Calculated properties

A dilute Ru solute in hexagonal Mn3Ge in P63/mmc was studied in r2SCAN (remark: it replaces Mn; with a chemical potential of -0.05 eV for the replaced atom), where its dissolution energy from the elemental solute equals -0.52 eV.
Within r²SCAN+rVV10, a dilute Ti solute in rhombohedral Bi in R-3m (remark: it replaces Bi) is found to have a dissolution energy from the elemental solute of 1.30 eV, a dissolution energy at saturation of 1.91 eV and a volume difference relative to the pure host of -21.7 Å³ per solute atom.
A single copper impurity atom in orthorhombic Fe7C3 in Pnma was studied in r2SCAN (remark: it replaces Fe; with a chemical potential of 0.0 eV for the replaced atom), where its dissolution energy from the elemental solute equals 0.79 eV.
Within r2SCAN, a single lanthanum impurity atom in niobium arsenide (NbAs) in I41md (remark: it replaces Nb; with a chemical potential of -1.35 eV for the replaced atom) is found to have a dissolution energy from the elemental solute of 0.39 eV.